Calculated properties

t-HfO2 | MS2 | computed band gap: 4.9 eV [experimental value: HfO2 (monoclinic, P21/c): band gap 6.0 eV (approximate)]
rhombohedral In2NAs (space group R3m), -3% (0001) biaxial strain, out-of-plane dimension fixed | DFT (PBE) | mean distance to the nearest neighbour: 2.287 Å | shortest distance from N to its first shell of neighbours: 2.166 Å | longest distance from N to its first shell of neighbours: 2.273 Å